compound	symmetry	method	result
Al4C2Ge	R3m	rev-vdW-DF2	volume 15 Å3/atom
AlIn2N3	I-4m2	DFT (PBE)	volume 14 Å3/atom
SnPbSe2	R-3m	DFT (PBEsol)	lattice parameter along the a axis 4.260 Å; unit cell dimension c 20.89 Å; volumetric mass density 7.343 g/cm³; mean nearest-neighbor separation 2.997 Å; distance from lead to the closest atom in its first coordination shell 3.047 Å; maximum distance from Pb to its first-shell neighbors 3.047 Å
ZnPb2SSe2	Cm	DFT (PBE)	avg. NN distance at the Pb site (4 neighbors) 3.007 Å